DFT results

HCl-dosed hydroxylated m-HfO2(001), 7.6 bridging OH/nm² before dosing and 1.9 HCl/nm² adsorbed, 1.05 nm² supercell by r2SCAN+rVV10 (remark: from a provisional projection) -> mean ICOHP per H–O bond, added H with 1 O neighbours -9.09 eV, mean hydrogen–oxygen bond order (ICOBI) for added hydrogen bound to 1 O 0.76